| Formula | Space group | Method | Remark | Result |
|---|---|---|---|---|
| HfFeBC | P4/nmm | DFT-PBEsol | not the ground state | lattice constant a 3.289 Å; lattice constant c 7.616 Å; density 10.37 g/cm³; mean distance to the nearest neighbour 1.839 Å; shortest distance from Hf to its first shell of neighbours 2.191 Å; longest distance from Hf to its first shell of neighbours 2.335 Å |
| CaAuBi | P6₃mc | DFT-r2SCAN | - | lattice constant a 4.809 Å; lattice constant c 7.868 Å; density 9.401 g/cm³; mean distance to the nearest neighbour 2.961 Å; shortest distance from Au to its first shell of neighbours 2.894 Å; longest distance from Au to its first shell of neighbours 3.117 Å |
| HfAu₄Zn | C2/m | DFT-PBEsol | - | lattice constant a 9.265 Å; lattice constant b 3.544 Å; lattice constant c 6.604 Å; density 16.73 g/cm³; mean distance to the nearest neighbour 2.763 Å; β of the conventional cell 109.2 ° |
| Y₃Co₂In₄ | P6̄ | DFT-r2SCAN | - | lattice constant a 7.807 Å; lattice constant c 3.654 Å; density 7.265 g/cm³; mean distance to the nearest neighbour 2.769 Å |